Calculated properties

Gd2Ir2Mg (P4/mbm, tetragonal)
functional: r2SCAN
root mean square Fermi velocity: 3.11 10⁵ m/s
plasma frequency for light polarized along a: 2.43 eV
plasma frequency along the b axis: 2.43 eV
plasma frequency along the c axis: 2.14 eV

GaIr2Mn (Fm-3m, cubic)
functional: r2SCAN
root mean square Fermi velocity: 5.00 10⁵ m/s
plasma frequency for light polarized along a: 4.51 eV
plasma frequency along the b axis: 4.51 eV
plasma frequency along the c axis: 4.51 eV

Al4Fe3Mn (P4/mmm, tetragonal)
functional: r2SCAN
root mean square Fermi velocity: 3.34 10⁵ m/s
plasma frequency for light polarized along a: 3.08 eV
plasma frequency along the b axis: 3.08 eV
plasma frequency along the c axis: 2.73 eV

CaGe2Ni2 (I4/mmm, tetragonal)
functional: r2SCAN
root mean square Fermi velocity: 5.42 10⁵ m/s
plasma frequency for light polarized along a: 5.27 eV
plasma frequency along the b axis: 5.27 eV
plasma frequency along the c axis: 5.27 eV